Simulation summary

LAK on r2SCAN geometries gives an O atom (bonded to 2 In and 1 Zn; 2.89 Å from the defect) at interstitial H (charge -1; as a hydroxyl; nearest metals Zn at 2.4 Å, Zn at 2.5 Å, In at 2.5 Å, In at 2.6 Å and In at 2.7 Å) in a-InZnO (In:Zn = 1:1) (remark: such values missed their lab check; a learned potential made the glass; it may ionize in a larger cell; metals trap two of the electrons, and in HSE06 such forms are almost never as stable as charge +1; includes a lasting rearrangement of the glass) a quadrupole coupling C_Q of ¹⁷O of 3.71 MHz. HISS predicts that an undercoordinated Si atom with three O neighbours near the interface in model 3 of SiO2 on Si(001) (3.6 Å into the amorphous SiO2 from interface 2, total charge 0, reaction: Si• + HCl → Si-Cl + H) (remark: one path at one site in one model; the released atom ends up bonded, not free; not checked against measurements) has a forward barrier of 0.44 eV. r2SCAN+rVV10 predicts that MoO2Cl2 adsorbed on a full inhibitor layer of ethanol (bound by EtOH + OH* → C2H5O* + H2O; 5.9 per nm²) on a-HfO2 with an OH site density of 6.7 sites/nm² (slab cell with a surface area of 1.19 nm²) (remark: not checked against measurements; one patch of a glass that a learned potential made) has a molecular adsorption energy (negative if bound) of -0.54 eV. r2SCAN ΔSCF on r2SCAN+rVV10 geometries predicts that an O atom (bonded to C and Ti, and to Ru of the surface) of intact adsorbed Ti(OMe)4 on RuAl(110) (clean surface) (areal coverage of 1.00 per square nanometer) (remark: its lab check passed, but had no case like this) has a core-level O 1s binding energy (from the Fermi level, calibrated to one measured line) of 531.10 eV. r2SCAN meta-GGA gives Ti replacing Al at the Σ3 (112) symmetric tilt boundary about [1-10] in Cu3Au-type Al3Sc (on an Al site in the boundary plane, one solute per 1.64 nm²) (remark: not checked against measurements) a segregation energy from a substitutional site in bulk Al3Sc (negative if bound) of -1.25 eV. ωB97X-D3(BJ) gives gaseous POCl2⁺ (singlet, cation of: dichlorooxophosphorus) a harmonic wavenumber (mode 1 of 6 in ascending order) of 235 cm-1, a harmonic wavenumber (mode 2 of 6 in ascending order) of 323 cm-1, a harmonic wavenumber (mode 3 of 6 in ascending order) of 329 cm-1, a harmonic wavenumber (mode 4 of 6 in ascending order) of 576 cm-1, a harmonic wavenumber (mode 5 of 6 in ascending order) of 752 cm-1 and a harmonic wavenumber (mode 6 of 6 in ascending order) of 1434 cm-1. r2SCAN+rVV10 predicts that an unsupported (101) nanosheet comprising 6 cationic layers of t-ZrO2 (P42/nmc) (Miller indices referred to a 3.6 × 3.6 × 5.2 Å cell, clean surfaces, 2 Gd substituting for Zr and 1 O vacancy per 45 Å² cell, dopants in the central layers) (remark: not checked against measurements; the doped film is only metastable) has a solution energy (taking up bixbyite Gd2O3 and giving off monoclinic ZrO2) of -0.156 eV per Gd and a magnitude of the change on doping in the vacuum-level step of 0.05 eV. scalar-relativistic LDA predicts that a pair of neutral C and Ba atoms in vacuum (lowest state found, referenced to the free atoms) (remark: not checked against measurements) has an interaction energy (1.6 Å apart) of -0.281 eV, an interaction energy (1.8 Å apart) of -2.422 eV and an interaction energy (2 Å apart) of -3.102 eV. r2SCAN+rVV10 predicts that perovskite-phase SrTiO3 with Zn occupying 1 of the Ti sites and La occupying 2 of the Sr sites in 8 formula units (stress-free P1 structure, lowest-energy arrangement identified) (remark: not checked against measurements) has an effective coordination number of La of 10.1, a largest displacement of La from its ideal site of 0.16 Å, a mean bond length of Ti of 1.946 Å, a shortest bond of Ti of 1.858 Å, an effective coordination number of Ti of 5.8 and a largest displacement of Ti from its ideal site of 0.09 Å. PBE0-D3(BJ)/SMD//B3LYP-D4 predicts that the aqueous cleavage of the Si-N bond of SiF3-N(SiH3)2 (a cluster model of silicon nitride) by water (helped by F⁻) (3 further explicit waters, etchant at 1 mol/L, associative path) (remark: this method missed its lab check; no saddle was found, so a constrained structure stands in for it; in ωB97M-V/SMD it lies below a neighboring minimum, so is no barrier from that side) has a Gibbs energy of the first transition state relative to the separated reactants (Si-F forms, 25 °C) of 29.7 kJ/mol. HSE06-D3(BJ)//r2SCAN+rVV10 gives the reaction O-H* + Zr(NEtMe)4 → O-Zr(NEtMe)3* + HNEtMe (first ligand exchange) on α-Al2O3(0001), hydroxylated, 15.3 bridging OH groups/nm² (lateral cell area of 1.37 nm²) (remark: r2SCAN+rVV10 missed its lab check on barriers; includes a rearrangement after desorption) an overall barrier (largest rise from any state to a later one, desorption included) of 0.46 eV. a mean-field microkinetic model on r2SCAN+rVV10//rev-vdW-DF2 (worse than guessing on published processes) gives the MoI4/H2 thermal ALD process for Mo on Mo(110) (doses: 10 Pa for 2 s then 100 Pa for 10 s, with 5 s purges) (remark: this model missed its lab check; unlimited, CVD-like growth from an endless supply of gas) a net Mo growth per cycle (400 °C) of 1.4 atoms/nm². ωB97M-V//ωB97X-D3(BJ) gives the gas-phase dissociative ionization e⁻ + ZrF2(OH)2 → ZrF2(OH) + OH⁺ + 2 e⁻ (remark: not checked against measurements) a thermochemical threshold energy at 0 K of 18.46 eV. PBEsol on rescaled r2SCAN geometries predicts that an added oxygen atom in amorphous Ta4N5 (without zero-point correction, top of the lowest-barrier long-range migration path in one cell, tantalum neighbors at 1.96, 1.96 and 2.07 Å) (remark: not checked against measurements; for H in metallic glasses such barriers are mostly above the measured ones; a learned potential made the glass) has an activation energy of permeation (per atom, from triplet O2 gas) of -0.88 eV and an activation energy of diffusion of 3.05 eV. ωB97X-D3(BJ) predicts that gaseous PbOCl⁻ (singlet, anion of: chlorooxolead) has a zero-point energy of 0.067 eV. r2SCAN meta-GGA predicts that the fluorine-zinc pair (F_O–Zn_Sn) in cassiterite (tin dioxide) (charge -1, atom: Zn with 5 O at 1.99 to 2.11 Å and 1 F at 2.37 Å, part of the defect) has a Bader charge of Zn (ground state) of 1.42 e.